Simulation summary

tin interstitial in amorphous Ni60Nb40, initial guess: largest voids, structure relaxed, mean across sites | PBEsol on r²SCAN geometries (remark: the same calculation in r2SCAN missed its lab check; a learned potential made the glass; other atoms move most in some hops; single hops understate the barrier to diffusion) | Em of the easiest single hop: 1.48 eV
gallium interstitial in amorphous W50Si20N30, initial guess: largest voids, structure relaxed, mean across sites | RPBE on r²SCAN geometries (remark: the same calculation in r2SCAN missed its lab check; a learned potential made the glass; the glass settled further at some sites; some hops don't start from their lowest state; single hops understate the barrier to diffusion) | Em of the easiest single hop: 1.57 eV | solution energy at the transition state of the lowest-barrier hop (bulk Ga reference): 2.38 eV
titanium interstitial in amorphous Zr41Si11N48, initial guess: largest voids, structure relaxed, mean across sites | r2SCAN (remark: this method missed its lab check; a learned potential made the glass; the electronic state varies in some hops; single hops understate the barrier to diffusion) | Em of the easiest single hop: 1.02 eV
an extra Pd atom in amorphous Ru80P20, relaxed from the largest voids, mean over sites | r2SCAN (remark: this method missed its lab check; a learned potential made the glass; some hops don't start from their lowest state; single hops understate the barrier to diffusion) | Em of the easiest single hop: 1.11 eV
an extra Be atom in amorphous Ni50Zr50, relaxed from the largest voids, mean over sites | RPBE on r²SCAN geometries (remark: the same calculation in r2SCAN missed its lab check; a learned potential made the glass; other atoms move most in some hops; single hops understate the barrier to diffusion) | Em of the easiest single hop: 0.62 eV
zirconium interstitial in amorphous Ti47N33O20, initial guess: largest voids, structure relaxed, mean across sites | r2SCAN (remark: this method missed its lab check; a learned potential made the glass; single hops understate the barrier to diffusion) | Em of the easiest single hop: 1.83 eV | solution energy at the transition state of the lowest-barrier hop (bulk Zr reference): 0.79 eV
tantalum interstitial in amorphous NbN, initial guess: largest voids, structure relaxed, mean across sites | PBEsol on r²SCAN geometries (remark: the same calculation in r2SCAN missed its lab check; a learned potential made the glass; other atoms move most in some hops; the glass settled further at some sites; some hops don't start from their lowest state; single hops understate the barrier to diffusion) | Em of the easiest single hop: 2.11 eV | solution energy at the transition state of the lowest-barrier hop (bulk Ta reference): 1.81 eV